Computed values

With r2SCAN+rVV10, we obtain for the MoO₂Cl₂ adsorption complex on clean W(110) (coverage 0.88 per nm², intact) (remark: partly dissociated, with a bond stretched by over 18%; at best metastable, as a reacted form is lower in r2SCAN+rVV10) a shortest bond from adsorbate Cl to surface W of 2.54 Å, a shortest bond from adsorbate Mo to surface W of 2.36 Å, a shortest bond from adsorbate O to surface W of 2.06 Å, a largest change in d(Mo–O) from the free to the adsorbed molecule of 0.437 Å and a largest change in d(Mo–Cl) from the free to the adsorbed molecule of 0.383 Å.